Si(100)-(2×1), with one Cl on each dimer atom, etch step (*Si)2SnCl2 + Cl(g) → (*Si)SnCl3 + *Si• (Cl• breaking the Sn-Si back bond, from the Sn side; once the site has reacted with 1 Cl2; Sn in place of the reacting Si atom), 1.18 nm² cell by HSE06-D3(BJ)//r2SCAN+rVV10 (remark: not checked against measurements; includes the strain of a crowded layer; without the halogen atom's spin-orbit coupling) -> adsorption energy of the unreacted molecule (negative = exothermic) -0.37 eV, energy of the product relative to the separated reactants -1.70 eV
α-cristobalite SiO2(101) with 4.9 Cl per nm², etch step (*O)SiCl3 + HCl(g) → *OH + SiCl4(g) (HCl breaking the last Si-O back bond; once the site has reacted with 2 HCl), 1.63 nm² cell by HSE06-D3(BJ)//r2SCAN+rVV10 (remark: not checked against measurements) -> adsorption energy of the pre-reaction complex (negative if exothermic) -0.23 eV, energy of the separated products relative to the separated reactants 0.54 eV, reaction energy ΔE at the most favourable site found (isolated reactants to isolated products) 0.44 eV, energy of the adsorbed products relative to the separated reactants 0.04 eV, desorption energy E$_{des}$ of the volatile product 0.50 eV
clean InP(110) surface, etch step *InCl + Cl2(g) → *InCl-Cl + Cl (on 1 P), where Cl is shared with In (Cl2 splitting its Cl-Cl bond; once the site has reacted with 1 Cl2), 1.47 nm² cell by ωB97M-V//r2SCAN+rVV10 (remark: not checked against measurements) -> adsorption energy of the unreacted molecule (negative = exothermic) -0.36 eV, energy of the product relative to the separated reactants -2.41 eV
Cl-passivated Ge(001)-(2×1), reaction GeCl2(g) + Cl* → GeCl3* (insertion in a surface bond) at a surface Ge atom, 2.56 nm² cell by r2SCAN+rVV10 (remark: not checked against measurements) -> precursor-state adsorption energy before reaction (negative = bound) -0.34 eV, E(product) − E(separated reactants) -0.89 eV
TiN(111) where the next N layer is entirely NH, reaction N-H* + ZnEt2 → N-ZnEt* + C2H6 (first ligand exchange), 0.93 nm² cell by RPBE//r2SCAN+rVV10 (remark: not checked against measurements) -> precursor-state adsorption energy before reaction (negative = bound) 0.37 eV, overall reaction energy, from separated reactants to separated products -0.69 eV, reaction energy ΔE, separated reactants → adsorbed products (before desorption) -0.46 eV, desorption energy E$_{des}$ (gaseous product) -0.23 eV
bare monoclinic HfO2(-111), ligand transfer O* + Htfac → O-H* + tfac* (tfac = trifluoroacetylacetonate), which hands tfac to a top Hf atom (originally bonded to 6 O), 1.31 nm² cell by RPBE//r2SCAN+rVV10 (remark: not checked against measurements) -> adsorption energy of the unreacted molecule (negative = exothermic) 0.28 eV, energy of the product relative to the separated reactants -0.46 eV, reaction energy for the most stable surface form found, from separated reactants to product -0.81 eV
LiF (100) surface, ligand transfer F* + BF2Cl → Cl* + BF3, which hands Cl to a top Li atom (originally bonded to 5 F), 1.18 nm² cell by RPBE//r2SCAN+rVV10 (remark: not checked against measurements) -> adsorption energy of the unreacted molecule (negative = exothermic) -0.13 eV, reaction energy before product desorption, relative to the separated reactants 0.89 eV, overall reaction energy for the lowest-energy surface structure found, separated reactants to separated products -0.10 eV
otherwise clean GaAs(001)–c(4 × 4)-α, reaction H2(g) + CH3* → H* + CH4(g) (exchange with a surface group; the molecule's H atom bonds to the surface group's C atom, and the rest of the molecule stays on the surface) at a surface Ga atom, a neighbouring As bears H, the dimer is the middle one of its block, 1.28 nm² cell by HSE06-D3(BJ)//r2SCAN+rVV10 (remark: not checked against measurements) -> precursor-state adsorption energy before reaction (negative = bound) -0.09 eV, overall reaction energy, from separated reactants to separated products 0.65 eV, reaction energy ΔE, separated reactants → separated products, at the most favorable site found -0.30 eV, reaction energy ΔE, separated reactants → adsorbed products (before desorption) 0.42 eV, desorption energy E$_{des}$ (gaseous product) 0.23 eV
diamond(111), with one H on each top C atom, etch step (*C)3CH + Cl(g) → (*C)3C• + HCl(g) (Cl• taking H), 0.88 nm² cell by rev-vdW-DF2//r2SCAN+rVV10 (remark: not checked against measurements; the gas has taken charge in one state, which semilocal DFT tends to put too low; without the halogen atom's spin-orbit coupling) -> adsorption energy of the unreacted molecule (negative = exothermic) -1.31 eV
adsorbate-free rutile-type TiO$_{2}$(110), ligand transfer O* + COCl2 → O-COCl* + Cl*, which hands Cl to a top Ti atom (originally bonded to 5 O), 1.15 nm² cell by r2SCAN+rVV10 (remark: not checked against measurements; sensitive to the slab's thickness) -> adsorption energy of the unreacted molecule (negative = exothermic) -0.89 eV, energy of the product relative to the separated reactants -2.36 eV
β-ZrF4(100), ligand transfer F* + SOCl2 → Cl* + SOFCl, which hands Cl to a top Zr atom (originally bonded to 6 F), 1.54 nm² cell by HSE06-D3(BJ)//r2SCAN+rVV10 (remark: not checked against measurements) -> adsorption energy of the unreacted molecule (negative = exothermic) -1.03 eV, net reaction energy including product desorption, relative to the separated reactants 0.16 eV, reaction energy before product desorption, relative to the separated reactants -0.13 eV, desorption energy of the product molecule 0.29 eV
beta-Si$_{3}$N$_{4}$ (0001) surface bearing 6.0 NH$_{2}$ and 6.0 NH per nm², etch step (*N)2(*NH)SiF + HCl(g) → (*N)(*NH)SiClF + *NH (HCl breaking the Si-N back bond (to *N)), 1.50 nm² cell by r2SCAN+rVV10 (remark: not checked against measurements; a proton is already shared or passed in the adsorbed state) -> adsorption energy of the unreacted molecule (negative = exothermic) -1.11 eV